- Ir(111)-(2×2) with 0.25 ML of O in fcc sites, surface Ir atom (bonded to H, O and 9 Ir; 1.2 Å below the adsorbate-free surface's top heavy atom; one of 2 alike) beside reacted SiH4 (split into SiH2 (on Ir and O) and 2 × H (on Ir)), θ = 0.98 nm⁻²: r2SCAN ΔSCF on r2SCAN+rVV10 geometries (remark: its lab check passed, but had no case like this; other products may be lower) core-level Ir 4f7/2 binding energy (from the Fermi level, calibrated to one measured line) 60.62 eV, core-level Ir 4f7/2 binding-energy shift (relative to the substrate's own line) -0.19 eV, initial-state part of the Ir 4f7/2 shift (relative to the substrate's own line) -0.22 eV, final-state (screening) part of the Ir 4f7/2 shift (relative to the substrate's own line) 0.03 eV